Calculated properties

a (001) superlattice of perovskite SrTiO3 and SrZrO3, 1 and 1 cation planes in turn, stress-free
functional: DFT (LDA)
remark: not checked against measurements
energy with respect to 0.5 SrTiO₃ + 0.5 SrZrO₃ in their perovskite phases: 78.4 meV per formula unit